Task: estimate the DD-r2SCAN result for Be on C's site next to a vacancy of C in C in Fd-3m (in its lowest form at each charge).
Answer: (0/-1) thermodynamic transition level above the valence band edge 2.07 eV, rate of change with pressure of E_T − E_V for the (0/-1) level 3 meV/GPa and pressure derivative of the (0/-1) level depth below the conduction-band minimum 2 meV/GPa

Task: estimate the r2SCAN+rVV10+SOC result for Sb on Se's site in free-standing monolayer 1T-ZrSe2 (remark: such values missed their lab check).
Answer: (0/-1) thermodynamic transition level above the valence band edge 0.34 eV, (0/-1) thermodynamic transition level below the conduction band edge 0.34 eV and defect level ε(0/-1) with respect to the vacuum level -5.49 eV

Q: What does DD-RSH-CAM give for an In dopant on a La site in bixbyite La₂O₃ (site 8a, first coordination shell 6 × O, average site–O distance 2.45 Å) (remark: r2SCAN misplaces the host's 4f levels; the carriers may be the host's own; a charge may not be stable; the host's gap may be too wide)?
A: The (+2/0) thermodynamic transition level above the valence band edge is 1.74 eV and the (+2/0) thermodynamic transition level below the conduction band edge is 4.47 eV.

Q: What does r2SCAN give for a defect pair of a Be dopant on a Si site and a Mg dopant on a Si site in 4H-SiC (minimum-energy configuration at every charge state) (remark: the spin is unsure; not checked against measurements)?
A: The (0/-1) thermodynamic transition level above the valence band edge is 0.41 eV, the rate of change with pressure of E_T − E_V for the (0/-1) level is 0 meV/GPa and the pressure derivative of the (0/-1) level depth below the conduction-band minimum is 2 meV/GPa.

Q: What does r2SCAN+rVV10 with HSE06 band edges give for Ru in an interstitial position in InSb (remark: an unsure finite-size correction; a lower state may be missing; spin-orbit coupling matters here, and is left out; less sure for a partly filled d or f shell; a charge may not be stable; the guest may have taken a host atom's site; this method missed its lab check)?
A: The (+2/+1) thermodynamic transition level above the valence band edge is 0.11 eV and the (+2/+1) thermodynamic transition level below the conduction band edge is 0.25 eV.

Task: estimate the DD-r2SCAN result for an Ir dopant on a Ga site in GaAs (total magnetic moment 2 μB for q = 0 and 3 μB for q = -1) (remark: the spin is unsure).
Answer: (0/-1) thermodynamic transition level above the valence band edge 0.84 eV and (0/-1) thermodynamic transition level below the conduction band edge 0.51 eV

Task: estimate the DD-RSH-CAM + a hydrogenic model with r2SCAN's band mass result for Cd on As's site in α-As2Te3 in C2/m (on the 4i site with 6 Te neighbours at a mean 2.87 Å) (remark: spin-orbit coupling matters here, and is left out; this method missed its lab check).
Answer: (0/-1) thermodynamic transition level above the valence band edge 0.00 eV and (0/-1) thermodynamic transition level below the conduction band edge 0.60 eV

Q: What does r2SCAN+rVV10 with HSE06 band edges give for W in an interstitial position in BiSbTe₃ in P2/m, no. 10 (alloy with ordered site occupancies) (remark: an unsure finite-size correction; a lower state may be missing; spin-orbit coupling matters here, and is left out; less sure for a partly filled d or f shell; this method missed its lab check)?
A: The (+2/0) thermodynamic transition level above the valence band edge is 0.39 eV and the (+2/0) thermodynamic transition level below the conduction band edge is 0.21 eV.

Task: estimate the DD-r2SCAN result for a F dopant on an O site in cubic Y₂O₃ (spin magnetic moments of 1 and 0 μB in charge states 0 and -1, respectively, metastable in charge state 0) (remark: it has rearranged away from the named sites).
Answer: (0/-1) thermodynamic transition level above the valence band edge 5.46 eV and (0/-1) thermodynamic transition level below the conduction band edge 1.35 eV

Task: estimate the HISS result for a defect pair of a C dopant on a N site and an Al vacancy in AlN (total magnetic moment 0 μB for q = +2 and 1 μB for q = +1) (remark: it has rearranged away from the named sites; the same atoms are lower as another defect; one charge is never the lowest (negative U); an unsure charge correction; this method missed its lab check).
Answer: (+2/+1) thermodynamic transition level above the valence band edge 3.22 eV and (+2/+1) thermodynamic transition level below the conduction band edge 3.40 eV

Q: What does r2SCAN with HSE06 band edges give for a P dopant on an O site in YAG (Y₃Al₅O₁₂) in Ia3̄d, no. 230 (remark: an unsure finite-size correction; the host's gap may be too narrow; this method missed its lab check)?
A: The (+7/+5) thermodynamic transition level above the valence band edge is 1.19 eV and the (+7/+5) thermodynamic transition level below the conduction band edge is 5.06 eV.

Task: estimate the r2SCAN with HSE06 band edges + a polaron self-interaction correction result for a Ba dopant on a Si site in zircon-type HfSiO₄ (remark: a charge may not be stable; the host's gap may be too narrow; the carriers probably lie mostly on the host's atoms).
Answer: (-1/-2) thermodynamic transition level above the valence band edge 3.17 eV and (-1/-2) thermodynamic transition level below the conduction band edge 4.07 eV

Q: What does DD-RSH-CAM give for a Na dopant on a Ga site in Ga₃AlP₄ in P4̄3m, no. 215 (alloy with ordered site occupancies) (remark: a charge may not be stable)?
A: The (+4/0) thermodynamic transition level above the valence band edge is 0.08 eV and the (+4/0) thermodynamic transition level below the conduction band edge is 2.29 eV.

Q: What does r2SCAN with HSE06 band edges give for a vanadium dopant on a Li site in rhombohedral LiNbO₃ in R3c, no. 161 (remark: less sure for a partly filled d or f shell; the host's gap is unsure; this method missed its lab check)?
A: The (+4/+3) thermodynamic transition level above the valence band edge is 2.47 eV, the (+4/+3) thermodynamic transition level below the conduction band edge is 2.56 eV, the (+3/+2) thermodynamic transition level above the valence band edge is 2.92 eV, the (+3/+2) thermodynamic transition level below the conduction band edge is 2.11 eV, the (+2/+1) thermodynamic transition level above the valence band edge is 3.66 eV and the (+2/+1) thermodynamic transition level below the conduction band edge is 1.37 eV.

Q: What does HSE06 give for a vacancy of Ca in CaF2 in Fm-3m (net spin 0 μB at charge 0 and 1 μB at charge -1)?
A: The (0/-1) thermodynamic transition level above the valence band edge is 1.65 eV and the (0/-1) thermodynamic transition level below the conduction band edge is 7.79 eV.

Task: estimate the HSE06 result for Al on Si's site next to interstitial H in beta-Si3N4 in P63/m (net spin 1 μB at charge -1 and 0 μB at charge -2) (remark: one charge is never the lowest (negative U); it has rearranged away from the named sites; the pair isn't bound at some charges).
Answer: (-1/-2) thermodynamic transition level above the valence band edge 3.16 eV and (-1/-2) thermodynamic transition level below the conduction band edge 2.60 eV